| formula | symmetry | system | theory | remark | result |
|---|---|---|---|---|---|
| Ga2Al2NP3 | Cm, #8 | (010) facet, 3.7 Å thick layer | r²SCAN+SOC | - | ionization potential 6.1 eV |
| Hf2GaN | P6_3/mmc, #194 | (10-10) facet, 11.0 Å thick layer | HSE12 | - | calculated band gap 0.0 eV |
| CuZnAs | F-43m, #216 | (110) facet, 10.1 Å thick layer | MS-PBEl | doubtful: it includes the strain energy of another functional's geometry | surface energy 0.8 J/m² |
| Mo2S3Se | R3m, #160 | neutral molybdenum vacancy defect (Vac_{Mo}) (site 4 of 4), relative to the pure elements, supercell of 36 atoms | rVV10 | - | formation energy 5.0 eV |
| K5AuI4 | I4/mmm | (100) surface, 9.8 Å film | LDA | - | ionization potential 5.1 eV |
| BaMg2Sn2 | P4/nmm, #129 | (100) facet, 9.7 Å thick layer | BEEF-vdW | doubtful: it includes the strain energy of another functional's geometry | surface energy 0.7 J/m² |
| V4Rh4Co | I4/mmm | (001) surface, 5.5 Å film | PBEsol | - | net magnetic moment 0.2 μB per atom |
| La5AgZn4 | P4/mmm | - | HSE06 | - | calculated band gap 0.0 eV |